First-principles data

r²SCAN gives hexagonal yttrium trichloride in P6₃/m a density of 3.34 g/cm3 and an atomization energy per atom of 4.61 eV/atom. Measurements on YCl3 (C2/m) find a density of 2.67 g/cm³ and a cohesive energy of 4.64 eV per atom (heats of formation). r²SCAN+rVV10 gives AlBS3 in C2/m a density of 2.74 g/cm3, a decomposition energy (negative if stable) of 117 meV/atom and an atomization energy per atom of 4.61 eV/atom.